Simulation summary

We ran r2SCAN+D3(BJ) on C substituting for S in GeS2 in P42/nmc (1 in 16) (remark: doubtful) and found that its largest spin moment on one atom is 0.869 μB. When substitutional N on the O site (site 1 of 6) in monoclinic La3LuO6 in Pm (sublattice concentration 1/18) is calculated with r2SCAN+D4, the net spin moment of the cell is 1 μB and the largest spin moment on one atom is 0.716 μB. When the (010) surface of NbVO5 in P21/m (7.4 Å film) is calculated with HSE06, the electron affinity is 4.5 eV. When a neutral native Al interstitial in rhombohedral Ga2Al3 in R-3m (supercell size: 65 atoms, chemical potential limit: Al-rich) is calculated with PBEsol (remark: doubtful: a label or description may not fit the structure that was computed), the formation energy is 1.4 eV. When orthorhombic AgCdHgAlS4 in Ama2 is calculated with r2SCAN, the volume is 24 Å³/atom. When monoclinic Hf4Pt2NiPdGe4 in Cm is calculated with HSE06, the volume is 18 Å³/atom. We ran r2SCAN on triclinic Ba2Sr2Ca3 in P-1 and found that its density of states within about 0.2 eV of the Fermi level is 1.251 states/eV per atom. When tetragonal Hf4GeSi in P4/mcc is calculated with r2SCAN (remark: doubtful), the density of states within about 0.4 eV of the Fermi level is 0.362 states/eV per atom. We ran MACE-MPA-0 (machine-learned potential) on a neutral vacant N site (site 1 of 2) in monoclinic Hf7TiC6N2 in Cm (32-atom supercell, elemental reference states) and found that its formation energy is 3.6 eV. When orthorhombic Si4C3Ge(110) in Pmc2_1 (t_film = 8.6 Å) is calculated with PBEsol, the ionization potential is 5.3 eV. We ran r2SCAN on orthorhombic Sc3CoAl5 in Amm2 and found that its lattice constant a is 4.242 Å, its lattice constant b is 11.83 Å and its lattice constant c is 6.304 Å. We ran LDA on substitutional O on the F site in rhombohedral cesium hexafluoroiodate(V) (CsIF6) in R-3 (sublattice concentration 1/18) and found that its net spin moment of the cell is 1 μB and its largest spin moment on one atom is 0.244 μB. When a neutral Ti antisite on the Zr site in a sheet of Zr2TiTe6 (27 atoms/cell) is calculated with HSE06 (remark: doubtful), the density of states within about 0.4 eV of the Fermi level is 0.213 states/eV per atom. When a neutral Rh-on-Cr antisite in CrIr2Rh in I4/mmm (32-atom cell, from the pure elements) is calculated with SevenNet-0 (machine-learned potential), the formation energy is 1.0 eV. We ran r2SCAN+rVV10 on substitutional Ni on the Si site (next to 1 Ir, 1 Si and 7 Y) in monoclinic Y2IrSi2 in C2/m (sublattice concentration 1/12) (remark: doubtful: the average over energy may be far from the value at the Fermi level itself, and can even change the other way) and found that its density of states within about 0.4 eV of the Fermi level is 0.541 states/eV per atom. We ran HSE06 on a neutral N vacancy (next to 1 In, 3 Sc and 2 Y) in Y2Sc3In3N8 in Cmm2 (32-atom cell, from the pure elements) (remark: doubtful: it includes the strain energy of another functional's geometry) and found that its formation energy is 3.7 eV. When orthorhombic CuSbSe(100) in Pmn2_1 (t_film = 3.8 Å) is calculated with r2SCAN, the mean distance to the nearest neighbour is 2.427 Å, the distance between the film's outermost nuclei is 2.671 Å and the shortest distance between two atoms is 2.365 Å. When monoclinic In3BiSe(001) in P2_1/m (t_film = 9.6 Å) is calculated with PBEsol, the surface energy is 0.4 J/m2. We ran LDA on rhombohedral Rh2Cu2Zn3(0001) in R-3m (t_film = 12.0 Å) (remark: doubtful: it includes the strain energy of another functional's geometry) and found that its surface energy is 2.2 J/m2. When substitutional In on the Mg site (site 1 of 3) in tetragonal SrMg6Ga2 in P4/mmm (sublattice concentration 1/24) is calculated with HSE06 (remark: doubtful: it includes the strain energy of another functional's geometry), the substitution energy is -0.5 eV. When tetragonal Zr2TiAu(110) in P4/mmm (t_film = 8.8 Å) is calculated with r2SCAN, the density of states within about 0.2 eV of the Fermi level is 1.079 states/eV per atom. We ran r2SCAN+rVV10 on a neutral Se antisite on the S site (site 1 of 3) in hexagonal NbW3S6Se2 in P-6m2 (36 atoms/cell) and found that its mean outward shift of the defect site's first shell of neighbours is 0.043 Å and its largest shift of a host atom is 0.049 Å. We ran rVV10 on an isolated sheet of 1T-niobium ditelluride in P-3m1 (layer count 4) and found that its work function is 4.8 eV. When substitutional Ir on the Rh site (next to 8 Rh and 4 V) in tetragonal VRh6Ga in P4/mmm (sublattice concentration 1/24) is calculated with PBEsol, the density of states within about 0.4 eV of the Fermi level is 0.896 states/eV per atom.